DFT results

Calculations on tetragonal EuGeN2 [I-42d, no. 122] with DFT-HSE06 yield a calculated band gap of 2.26 eV.